Pt3AuZn2 (P4/mmm), (110) surface, 6.0 Å film
functional: r2SCAN
remark: doubtful
average DOS within approximately ±0.2 eV of the Fermi level: 0.374 states/eV per atom

ZnRu₂Y₃(110) slab (P4/mmm, No. 123), thickness t = 4.8 Å
functional: r2SCAN
remark: doubtful
average DOS within approximately ±0.2 eV of the Fermi level: 0.992 states/eV per atom

Mo₃W₂Ta₃(010) slab (Immm, No. 71), thickness t = 11.2 Å
functional: TASK
remark: doubtful
average DOS within approximately ±0.2 eV of the Fermi level: 0.542 states/eV per atom

Al₃NiTi₂, film with its surfaces parallel to the (101̄0) planes, ~9 Å thick, indexed on the ordered crystal's axes
functional: HSE12
average DOS within approximately ±0.2 eV of the Fermi level: 0.259 states/eV per atom
electron spin polarization in an energy window around E_F: -34.85 %
largest atomic spin magnetic moment: 1.208 μ_B

Hg₂Rb₄O (C2/m, No. 12)
functional: HISS
average DOS within approximately ±0.2 eV of the Fermi level: 0.287 states/eV per atom

CuPdBa₂P₂(112̄0) slab (P6̄m2, No. 187), thickness t = 4.2 Å
functional: HSE06
average DOS within approximately ±0.2 eV of the Fermi level: 0.194 states/eV per atom

Pt₃S₂Se₂Te₂(010) slab (Cm, No. 8), thickness t = 5.8 Å
functional: PBEsol
average DOS within approximately ±0.2 eV of the Fermi level: 0.380 states/eV per atom

Ni₂PtFe₃, film with its surfaces parallel to the (110) planes, approximately 7 Å thick, indexed in the ordered unit cell, with W on the outermost Fe sites
functional: HISS
average DOS within approximately ±0.2 eV of the Fermi level: 0.332 states/eV per atom
electron spin polarization in an energy window around E_F: -5.94 %
largest atomic spin magnetic moment: 3.275 μ_B

Al₄NiLaGe₂ (R3̄m, No. 166)
functional: PBEsol
average DOS within approximately ±0.2 eV of the Fermi level: 0.234 states/eV per atom
Voigt–Reuss–Hill shear modulus: 53.98 GPa
modulus of elasticity (Hill average): 134.9 GPa
elastic tensor component C11: 169.2 GPa
elastic tensor component C12: 52.60 GPa
elastic tensor component C13: 50.35 GPa

Ni2Cu7 (P-31m), (10-10) surface, 15.0 Å film
functional: LDA
average DOS within approximately ±0.2 eV of the Fermi level: 0.560 states/eV per atom

GaPt₂YGe (P4/nmm, No. 129)
functional: BEEF-vdW
average DOS within approximately ±0.2 eV of the Fermi level: 0.567 states/eV per atom

Ir₂MnHf₃(110) slab (P4/mmm, No. 123), thickness t = 9.2 Å
functional: HSE06
average DOS within approximately ±0.2 eV of the Fermi level: 0.253 states/eV per atom
electron spin polarization in an energy window around E_F: -2.91 %
largest atomic spin magnetic moment: 4.215 μ_B

CoZr₂Sc, film with its surfaces parallel to the (100) planes, approximately 9 Å thick, indexed in the ordered unit cell, with Ir on the outermost Co sites
functional: r2SCAN
average DOS within approximately ±0.2 eV of the Fermi level: 1.092 states/eV per atom
largest atomic spin magnetic moment: 0.138 μ_B

SnScO₂(112̄0) slab (R3̄m, No. 166), thickness t = 9.6 Å
functional: HSE06
average DOS within approximately ±0.2 eV of the Fermi level: 0.083 states/eV per atom

CuIr₂Nb(100) slab (I4/mmm, No. 139), thickness t = 7.9 Å
functional: HSE06
average DOS within approximately ±0.2 eV of the Fermi level: 0.558 states/eV per atom

CoPt (P4/nmm), (001) surface, 21.7 Å film
functional: HSE06
remark: doubtful: the cells may be in different spin or electronic states, so their differences needn't come from the stated change
average DOS within approximately ±0.2 eV of the Fermi level: 0.347 states/eV per atom
electron spin polarization in an energy window around E_F: -30.14 %
largest atomic spin magnetic moment: 2.269 μ_B

Zn₅Au₂Co(100) slab (I4/mmm, No. 139), thickness t = 5.9 Å
functional: r2SCAN+rVV10
average DOS within approximately ±0.2 eV of the Fermi level: 0.382 states/eV per atom

ordered InAs₀.₅Sb₀.₅ (P4/nmm, No. 129)
functional: HSE06
remark: doubtful
average DOS within approximately ±0.2 eV of the Fermi level: 0.288 states/eV per atom

MoZrN (P4/nmm, No. 129)
functional: SCAN+rVV10
average DOS within approximately ±0.2 eV of the Fermi level: 0.389 states/eV per atom

Zn₂Rh₄Sr₃, film with its surfaces parallel to the (001) planes, ~8 Å thick, indexed on the ordered crystal's axes
functional: HSE06
average DOS within approximately ±0.2 eV of the Fermi level: 0.509 states/eV per atom

RhNiCu4 (P4/mmm), (110) surface, 5.4 Å film
functional: LDA
remark: doubtful
average DOS within approximately ±0.2 eV of the Fermi level: 1.149 states/eV per atom

Ta11W (Cmmm), (010) surface, 6.9 Å film
functional: HISS
average DOS within approximately ±0.2 eV of the Fermi level: 0.971 states/eV per atom

Zn₅Au₂Ir (I4/mmm, No. 139)
functional: r2SCAN
average DOS within approximately ±0.2 eV of the Fermi level: 0.248 states/eV per atom

MoPd8 (I4/mmm), (100) surface, 8.2 Å film
functional: r2SCAN
average DOS within approximately ±0.2 eV of the Fermi level: 1.154 states/eV per atom

Co₂ZrP₂(100) slab (I4/mmm, No. 139), thickness t = 5.5 Å
functional: PBEsol
average DOS within approximately ±0.2 eV of the Fermi level: 0.785 states/eV per atom
largest atomic spin magnetic moment: 0.000 μ_B

InPt₂Sr₂ (C2/c, No. 15)
functional: AM05
average DOS within approximately ±0.2 eV of the Fermi level: 0.379 states/eV per atom

MnPt3Cu (Cmcm), (001) surface, 7.7 Å film
functional: r2SCAN
remark: not the ground state
average DOS within approximately ±0.2 eV of the Fermi level: 0.629 states/eV per atom
electron spin polarization in an energy window around E_F: 13.14 %
largest atomic spin magnetic moment: 4.355 μ_B

Nb8In (I4/mmm)
functional: HSE06
average DOS within approximately ±0.2 eV of the Fermi level: 0.810 states/eV per atom

FeNi₃(110) slab (P4/mmm, No. 123), thickness t = 3.5 Å
functional: PBEsol+SOC
average DOS within approximately ±0.2 eV of the Fermi level: 1.376 states/eV per atom
largest atomic spin magnetic moment: 2.937 μ_B
largest single-atom μ_orb (magnitude): 0.070 μ_B

PtIrGe₂ (P2₁/m, No. 11)
functional: PBEsol
average DOS within approximately ±0.2 eV of the Fermi level: 0.166 states/eV per atom

CoCeSb₂ (P4/nmm, No. 129)
functional: PBEsol+SOC
average DOS within approximately ±0.2 eV of the Fermi level: 1.134 states/eV per atom
largest atomic spin magnetic moment: 0.992 μ_B
largest single-atom μ_orb (magnitude): 0.110 μ_B

In₄Ni₄Ca₃(001) slab (I4̄3m, No. 217), thickness t = 11.5 Å
functional: LDA
average DOS within approximately ±0.2 eV of the Fermi level: 0.706 states/eV per atom